| formula | case | theory | remark | core-level Ru 3d5/2 binding energy (from the Fermi level, calibrated to one measured line) [eV] | core-level Ru 3d5/2 binding-energy shift (relative to the substrate's own line) [eV] | initial-state part of the Ru 3d5/2 shift (relative to the substrate's own line) [eV] | final-state (screening) part of the Ru 3d5/2 shift (relative to the substrate's own line) [eV] |
|---|---|---|---|---|---|---|---|
| Ru(0001) (clean surface) | surface Ru atom (bonded to 9 Ru, and to I of the adsorbate; level with the adsorbate-free surface's top heavy atom; one of 8 alike) beside intact adsorbed HfI4, adsorbed at an areal density of 0.99/nm² | r2SCAN ΔSCF on r2SCAN+rVV10 geometries | its lab check passed, but had no case like this; partly dissociated, with a bond stretched by over 18% | 279.65 | -0.35 | -0.31 | -0.04 |